Computed values

Calculations on MgZnZr6O2 (space group Fm-3m) with r²SCAN (remark: doubtful: the cell and its end members may not have kept one structure) yield a ΔE_mix vs. Pm-3m MgZr3O and Pm-3m ZnZr3O of 7.457 meV atom⁻¹.